Simulation summary

| crystal | space group | system | theory | result |
|---|---|---|---|---|
| In3CuIr2Mg3 | P-62m, hexagonal | - | r2SCAN | cell parameter a 7.635 Å; cell length c 3.151 Å; volumetric mass density 9.033 g cm⁻³; avg. NN distance r_NN 2.749 Å; shortest interatomic distance 2.681 Å |
| GeSi13C2 | Cm | P substituting for Si (site 1 of 10), 1 in 26 | r2SCAN | cell parameter a 12.76 Å; b lattice parameter 7.328 Å; cell length c 6.348 Å; mean dopant–nearest-neighbour distance 1.991 Å; volume change per atom -0.352 % |
| Pt7Cu4 | P-1 | - | r2SCAN | cell parameter a 4.673 Å; b lattice parameter 4.717 Å; cell length c 7.167 Å; volumetric mass density 17.37 g cm⁻³; avg. NN distance r_NN 2.678 Å; shortest interatomic distance 2.659 Å |
| tiemannite (mercury selenide) | - | Ni substituting for Hg, sublattice concentration 1/16 | r2SCAN | cell parameter a 6.132 Å; average distance from the dopant site to its 4 nearest neighbors 2.370 Å; volume change per atom -2.471 % |